Calculated properties

Compound	Space group	Method	Result
tetragonal TlInSe₂	-	r2SCAN+rVV10	bulk modulus 32 GPa
Na₅Ca₂Al(PO₄)₄	#9	diffusion Monte Carlo on cohesion (with LDA's fixed nodes)	cohesive energy by diffusion Monte Carlo 5.34 eV per atom